the TaF4–F bond-breaking step TaF5* → TaF4* + F* on Si-terminated TaSi2(10-12) with 3.9 N(CH3)2 nm⁻² preadsorbed (lateral cell area: 1.53 nm²) was studied in rev-vdW-DF2 (remark: this method missed its lab check on clean surfaces' barriers; the layer rearranges into a higher form than its reference, and a lower one may exist), where its activation barrier from the adsorbed reactant equals 1.13 eV and its energy of the transition state relative to the gas-phase reactant equals 0.79 eV.

tetragonal P42/nmc Hf0.5Zr0.5O2 (coherent with the (101) plane of the polar phase at +3% biaxial strain, in its own most stable orientation, one SQS supercell (Hf16Zr16O64)) was studied in r2SCAN+rVV10 (remark: this method missed its lab check; the tetragonal cell is distorted, and is tetragonal only on average), where its energy relative to the polar Pca21 film equals 11.9 meV per formula unit.

A surface F atom (bonded to Hf; 0.4 Å below the adsorbate-free surface's top heavy atom; one of 2 alike) beside intact adsorbed acetone on fluorinated (-111) surface of monoclinic HfO2 with 18.3 F atoms per nm² (coverage 0.76 × 10¹⁴ cm⁻²) was studied in r2SCAN+rVV10 (remark: the surface is metastable, as it has a lower form; a bond of the surface opens), where its bond length F-Hf equals 1.91 Å.

An O atom (bonded to 3 Ga; 3.63 Å from the defect) at an O vacancy holding one H (charge -1; as H on metal; the missing O was bonded to 2 Ga and 1 Zn; nearest metals Zn at 1.6 Å, Ga at 1.7 Å, Ga at 1.9 Å, Ga at 3.2 Å and Ga at 3.2 Å) in amorphous In-Ga-Zn oxide (In:Ga:Zn = 1:4:1) was studied in r²SCAN (remark: such values missed their lab check; a learned potential made the glass; metals trap two of the electrons, and in HSE06 such forms are almost never as stable as charge +1), where its quadrupole coupling C_Q of ¹⁷O equals 5.21 MHz and its field-gradient asymmetry η equals 0.04.

Mo on In's site in bixbyite In2O3 in Ia-3 (charge +2, spin 1/2, on the In site with 6 O at a mean 2.19 Å, about C2 symmetry, nucleus: In with 6 O at 2.10 to 2.30 Å, 3.87 Å from the atom with the most spin, mean of 2 alike) was studied in PBEsol on HSE06 geometries (remark: the isotropic part lacks core polarization), where its isotropic ¹¹⁵In hyperfine coupling a equals 76.5 MHz and its axial ¹¹⁵In hyperfine coupling b (A∥ = a + 2b) equals 0.89 MHz.

Within r2SCAN on HSE06 geometries, the point defect Os_Al in alpha-alumina (charge +2, spin 3/2, about C3 symmetry, nucleus: Al with 6 O at 1.84 to 1.98 Å, 3.52 Å from the atom with the most spin, mean of 3 alike) (remark: the isotropic part lacks core polarization) is found to have an isotropic ²⁷Al hyperfine coupling a of 1.72 MHz and an axial ²⁷Al hyperfine coupling b (A∥ = a + 2b) of 0.61 MHz.

V_P near the interface of pseudomorphic In0.5Ga0.5P on GaAs(001) (6.3 Å from interface 1 on the In0.5Ga0.5P side, at a site with 2 Ga and 2 In nearest neighbours) was studied in HSE (remark: one site in one model), where its net spin moment (charge state -3) equals 0.00 μB and its shortest distance across the vacancy, Ga-In (charge state -3) equals 2.67 Å.

The band of the O-H stretch of hydrogen-bonded OH bonded to Si (one mode per cell) at the reacting site before the step O-H* + O-Ru(C5H5)* → (O)2Ru* + CpH (earlier: RuCp2 binds at O-H and loses Cp as CpH) on OH-terminated amorphous SiO2 (4.1 OH nm⁻²) (A_cell = 1.5 nm²) was studied in r2SCAN+rVV10 (remark: not checked against measurements; one small patch, and a learned potential made the glass), where its infrared intensity (per cell, field normal to the surface) equals 9.4 km/mol.